Formula, Symmetry, Case, Functional, Remark, Result
"Si(111), with one OH on each top Si atom, after replacing 7.8 OH per nm² by Cl", -, 1.15 nm² cell, r2SCAN+rVV10, from a provisional projection, mean ICOHP of the intact back bonds to Si before the modification (surface Si bonded to 1 Cl of the added atoms) -5.62 eV; mean ICOHP of the intact back bonds to Si after the modification (surface Si bonded to 1 Cl of the added atoms) -5.52 eV
a-In2O3, -, "O atom (neighbours In at 2.13 Å (which has 5 O), In at 2.15 Å (6 O), In at 2.25 Å (5 O), In at 2.35 Å (6 O); 2.44 Å from the defect) at an O vacancy holding one H (charge +1; as H on metal; the missing O was bonded to 4 In; nearest metals In at 2.3 Å, In at 2.4 Å, In at 2.5 Å, In at 2.6 Å and In at 3.5 Å)", DFT-r2SCAN, "not checked against measurements; a learned potential made the glass; without the cell's charged background, about 0.2 eV higher per unit of positive charge; with the core hole its sign may differ", initial-state O 1s binding-energy shift (relative to its element's mean in the defect-free film) -0.06 eV; initial-state O 1s binding-energy shift (relative to the same atom without the defect) 0.45 eV
4H-silicon carbide, "P6_3mc, No. 186", "F-Be pair (F_C–Be_Si), 4H polytype, charge 0, spin 1/2, on the hexagonal site of Si and the quasi-cubic site of C, about C1 symmetry, nucleus: F with 2 Si at 1.85 Å, part of the defect, 2.58 Å from the atom with the most spin", r2SCAN on HSE06 geometries, this charge is never the stable one, net spin on the atom (in its Voronoi cell) 0.110 electrons
Al diffusion along the Σ7 (321)[-111] symmetric tilt grain boundary in fcc Rh, -, -, RPBE, the same calculation in r2SCAN missed its lab check, segregation energy from its most stable site in bulk Rh (negative if bound) -0.14 eV
amorphous oxide of In and Ga in the atomic ratio 1:1, -, "O atom (neighbours Ga at 1.79 Å (which has 4 O), In at 2.11 Å (5 O), In at 2.12 Å (6 O)), pristine structure from quench run 5, 1 eV line broadening, absolute energy scale set by the measured peak of ZnO", LAK with a full core hole on r2SCAN geometries, not checked against measurements; a learned potential made the glass, peak cross-section of the O K-edge absorption (1st of 4 peaks) 1.04 Mb; peak cross-section of the O K-edge absorption (2nd of 4 peaks) 0.68 Mb; peak cross-section of the O K-edge absorption (3rd of 4 peaks) 0.66 Mb; peak cross-section of the O K-edge absorption (4th of 4 peaks) 0.53 Mb
"thermally activated ALD of TiSi on the (210) plane of TiSi terminated by silicon (cell edges a > c > b), dosing Ti(C6H6)2 and then SiH3CH3", -, "doses: 10 Pa for 2 s then 100 Pa for 10 s, with 5 s purges", a mean-field microkinetic model on r2SCAN+rVV10//rev-vdW-DF2 (worse than guessing on published processes), "this model missed its lab check; the model has no sink for the precursor's carbon, so any that stays limits growth; no growth of TiSi, with solid SiC favoured; that may be false, as this functional puts deposition too far uphill", net Si growth per cycle (200 °C) 0.00 atoms/nm²; net Ti growth per cycle (200 °C) 0.00 atoms/nm²; net Si growth per cycle (300 °C) 0.00 atoms/nm²; net Ti growth per cycle (300 °C) 0.00 atoms/nm²; net Si growth per cycle (400 °C) 0.00 atoms/nm²; net Ti growth per cycle (400 °C) 0.00 atoms/nm²
missing oxygen atom in amorphous In-Sn oxide with an In-to-Sn atomic ratio of 1:1, -, -, HISS, "a learned potential made the glass; not checked against measurements; some of its traps are shallow in r2SCAN, and may ionise in a larger cell", "standard deviation over sites of the transition level (+2/0) 0.44 eV; standard deviation over sites of the transition level (+2/0, after any downhill hop at each charge) 0.30 eV; standard deviation over sites of the transition level (+2/0, with both charges kept at one site) 0.30 eV"
CaMgSi2O6 (amorphous), -, "reaction Ca-O + NH3 → Ca-NH2 + H-O of one molecule with one Ca-O bond, bond length 2.36 Å (representative site), attacked Ca bonded to 6 O, leaving O bonded to 1 Si, 1 Mg and 1 Ca, angles to the bond 104° and 129°", r2SCAN on r2SCAN+rVV10 geometries, "barely checked against measurements; a learned potential made the glass; other bonds change too; probably about 0.2 eV too low, to judge by coupled cluster on molecules; the search is unsure in glasses with a metal; the attacked bond doesn't fully break", transition-state energy (relative to the free gas and the empty glass) 2.23 eV
gas-phase ligand exchange Ti(N(CH3)2)3Cp + AlCl3 → Ti(N(CH3)2)3Cl + AlCpCl2, -, -, transition-state theory with Eckart tunneling on ωB97M-V//ωB97X-D3(BJ), not checked against measurements; a lower saddle may exist; a far lower saddle may exist; the pair may be trapped as a complex; another path may be far faster, "log10 of the reaction probability per collision (100 °C, high-pressure limit) -7.2; log10 of the reaction probability per collision (200 °C, high-pressure limit) -7.1; log10 of the reaction probability per collision (300 °C, high-pressure limit) -7.0; log10 of the reaction probability per collision (400 °C, high-pressure limit) -6.9"
reaction Al(N(CH3)2)(EtCp)* → Al(N(CH3)2)* + (EtCp)* on Al-terminated NiAl(100), -, -, harmonic transition-state theory on RPBE//rev-vdW-DF2, "the barrier may be far too high, as the top wasn't joined to the reactant; no saddle, as the path falls straight to the products", "log10 of the backward rate constant in s⁻¹ (300 °C, per site at unit coverages) 3.0"
bare W(110), -, "reaction SiCl4 → SiCl3* + Cl* (dissociative adsorption), 1.13 nm² cell", RPBE//r2SCAN+rVV10, not checked against measurements, "adsorption energy before reaction (negative if bound) 0.65 eV; reaction energy (from the separated reactants to the product, at the best site found) -1.78 eV"
anatase (titanium dioxide), -, Sc-on-Ti substitution, DD-RSH-CAM, this charge state isn't settled, "distance from the Sc atom to its nearest neighbour, O (charge +3) 1.93 Å; displacement of the Sc atom from the lattice site (charge +3) 0.18 Å"
"hydroxylated monoclinic ZrO2(-111), with 4.5 bridging OH per nm²", -, "reaction O-H* + O-ZrBr3* → (O)2ZrBr2* + HBr (later ligand exchange; following O-H* + ZrBr4 → O-ZrBr3* + HBr; the grafted Zr is bonded to two O and one OH of the surface), 1.33 nm² cell", r2SCAN+rVV10, the saddle may be that of another motion, zero-point correction to the activation barrier (from an intermediate) -0.12 eV
amorphous oxide of Ga and Zn in the atomic ratio 1:2, -, "O atom (bonded to 1 Ga and 2 Zn; 3.01 Å from the defect) at interstitial H (charge -1; as a hydroxyl; nearest metals Zn at 2.4 Å, Zn at 2.5 Å, Zn at 2.6 Å, Zn at 2.6 Å and Ga at 3.2 Å)", HSE06 on r2SCAN geometries, "such values missed their lab check; a learned potential made the glass; metals trap two of the electrons, and in HSE06 such forms are almost never as stable as charge +1; includes a lasting rearrangement of the glass", quadrupole coupling C_Q of ¹⁷O 4.53 MHz
amorphous Al2O3 with 7.2 F atoms/nm², -, "surface Al atom (bonded to F, H and 4 O; 1.8 Å below the adsorbate-free surface's top heavy atom) beside intact adsorbed SiHMe3, areal coverage of 0.90 per square nanometer", HSE06 ΔSCF on r2SCAN+rVV10 geometries, "its lab check passed, but had no case like this; one small patch, and a learned potential made the glass; the surface is metastable, as it has a lower form; its calibration, in a metal, may not carry over", "core-level Al 2p3/2 binding energy (from the vacuum level of the adsorbate-free surface, calibrated to one measured line) 81.67 eV"
the aqueous cleavage of the Si-O bond of Si(OH)F2-OSiH3 (a cluster model of SiO2) by acid hydrolysis with H3O⁺, -, "1 further explicit water, etchant at 1 mol/L, an alternative to the lowest path found, associative path", ωB97M-V/SMD//B3LYP-D4, this method missed its lab check; with so few waters the barrier may be far off, Gibbs energy barrier at 25 °C (largest rise from the reactants or any minimum reached first) 104.0 kJ/mol
amorphous In-Ga oxide (In:Ga = 2:1), -, "In atom (bonded to 5 O at 2.04 to 2.32 Å), defect-free, quenched sample 7", HSE06 on r2SCAN geometries, "such values missed their lab check, which had only other elements; a learned potential made the glass", quadrupole coupling C_Q of ¹¹⁵In 181 MHz
the aqueous cleavage of the Ge-N bond of GeF3-NH2 (a cluster model of the oxidised surface of a nitride of Ge) by HF with H3O⁺, -, "3 further explicit waters, etchant at 1 mol/L, its parts already together, associative path", PBE0-D3(BJ)/SMD//B3LYP-D4, "this method missed its lab check; in ωB97M-V/SMD it lies below a neighboring minimum, so is no barrier from that side", "Gibbs energy of the second transition state relative to the separated reactants (H transfer, 25 °C) -11.3 kJ/mol"
monoclinic HfO2(001)/amorphous SiO2 stack, -, Hf atom (bonded to 5 O at 1.92 to 2.18 Å; 3.6 Å from the defect's centre; 1.2 Å into the monoclinic HfO2 from the interface) at an O vacancy (charge +2; 3.4 Å into the monoclinic HfO2 from the interface) in a stack, DFT-HSE06, one small model of the interface; atoms move off their sites; the defect has rebonded away from its first site, intrinsic-atomic-orbital (IAO) charge of Hf (ground state) 1.60 e
"Sb atom on the Ge dangling-bond site, back-bonded to two Ge and one O, near the GeO2/Ge(001) interface", -, 0.8 angstroms inside the germanium from interface 1, HISS, one site in one model; not checked against measurements, passivation reaction energy (negative if exothermic) exchanging atoms with rhombohedral Sb and Ge (Fermi level at mid-gap of Ge) -0.53 eV
fourth transition state in the aqueous cleavage of the Ge-O bond of GeF3-OSi(OH)3 (a cluster model of a silicate of Ge) by HF2⁻, -, "3 further explicit waters, etchant at 1 mol/L, associative path; at this point: Ge-O breaks", B3LYP-D4/C-PCM, -, Ge-O distance (bond to the leaving group) 3.155 Å; magnitude of the imaginary frequency 46 cm-1
"the aqueous cleavage of the Si-C bond of SiF3-C2H5 (a cluster model of a low-k film, as made or after a plasma) by F⁻", -, "3 further explicit waters, etchant at 1 mol/L, an alternative to the lowest path found, associative path", ωB97M-V/C-PCM//B3LYP-D4, this method missed its lab check, Gibbs energy barrier at 25 °C (largest rise from the reactants or any minimum reached first) 141.9 kJ/mol
rhombohedral antimony telluride, -, "Bi-on-Te substitution, 6c site, 3 Sb neighbors, mean distance 3.00 Å, chemical potentials giving the lowest formation energy: Δμ(Bi) = -0.34 eV, Δμ(Te) = -0.22 eV (elemental references)", r2SCAN+rVV10 with HSE06 band edges + a hydrogenic model with r2SCAN's band mass, an unsure finite-size correction; not checked against measurements, formation energy with Fermi level at valence band top (charge 0) 0.55 eV
"post-reactive complex for PtH3F3 + AlH3 → PtH4F2 + AlH2F (ligand exchange, gas phase)", -, triplet state, r2SCAN-D4//ωB97X-D3(BJ), "not checked against measurements; a species has a lower, rearranged form; strong spin-orbit coupling is left out", enthalpy at 298 K relative to the separated reactants -628.5 kJ/mol